DFT results

[r2SCAN meta-GGA] SrNi2S4 in P21/m, monoclinic: elastic modulus c11 = 103 GPa, elastic modulus c12 = 44.7 GPa, elastic modulus c13 = 47.7 GPa, elastic modulus c22 = 129 GPa, elastic modulus c23 = 33.8 GPa, elastic modulus c33 = 73.3 GPa
[r2SCAN+rVV10] Ta2Se9 in P-1, triclinic: elastic modulus c11 = 45.3 GPa, elastic modulus c12 = 14.4 GPa, elastic modulus c13 = 17.7 GPa, elastic modulus c22 = 35.9 GPa, elastic modulus c23 = 21.7 GPa, elastic modulus c33 = 43.8 GPa
[r2SCAN meta-GGA] Y3Fe2Sn4 in P-1, triclinic: elastic modulus c24 = 5.7 GPa, elastic modulus c25 = 5.1 GPa, elastic modulus c26 = -0.2 GPa, elastic modulus c34 = -14.2 GPa, elastic modulus c35 = -5.3 GPa, elastic modulus c36 = 1.4 GPa
[r2SCAN meta-GGA] CaP2S6 in C2/c, monoclinic: elastic modulus c44 = 11.1 GPa, elastic modulus c55 = 4.9 GPa, elastic modulus c66 = 10.4 GPa, elastic modulus c15 = 2.7 GPa, elastic modulus c25 = 0.0 GPa, elastic modulus c35 = 0.9 GPa
[r2SCAN+rVV10] C22H32N2O11 in P1, triclinic: elastic modulus c11 = 31.1 GPa, elastic modulus c12 = 14.3 GPa, elastic modulus c13 = 9.9 GPa, elastic modulus c22 = 16.0 GPa, elastic modulus c23 = 9.2 GPa, elastic modulus c33 = 23.7 GPa
[r2SCAN meta-GGA] BaLaPd2In4 in Amm2, orthorhombic: elastic modulus c11 = 82.4 GPa, elastic modulus c12 = 63.6 GPa, elastic modulus c13 = 35.8 GPa, elastic modulus c22 = 103 GPa, elastic modulus c23 = 53.3 GPa, elastic modulus c33 = 55.3 GPa
[r2SCAN meta-GGA] Co2RhSi2 in P4/mbm, tetragonal: elastic modulus c11 = 376 GPa, elastic modulus c12 = 208 GPa, elastic modulus c13 = 153 GPa, elastic modulus c33 = 372 GPa, elastic modulus c44 = 111 GPa, elastic modulus c66 = 108 GPa
[r2SCAN meta-GGA] SrBiO2Br in Cmcm, orthorhombic: elastic modulus c11 = 107 GPa, elastic modulus c12 = 21.0 GPa, elastic modulus c13 = 26.3 GPa, elastic modulus c22 = 46.4 GPa, elastic modulus c23 = 22.5 GPa, elastic modulus c33 = 135 GPa